* Sr₂AlVO₆ [Fm3̄m]: PBEsol compression modulus 186 GPa
* CuTaAl6 [P4/mmm], on the lattice of TiTaAl6: vdW-DF-C09 electronic density of states near the Fermi level (within about 0.2 eV) 0.506 states/eV per atom
* HgIn₄As₄O [R3m]: HSE06 E_form -0.32 eV/atom
* SrCu₂O₂ [I4₁/amd], (001) plane strained biaxially by +1.5%: r2SCAN theoretical minimum vertical band gap 2.179 eV; vs experiment: unstrained SrCu2O2 (tetragonal, I41/amd): optical gap = 3.3 eV (direct, approximate)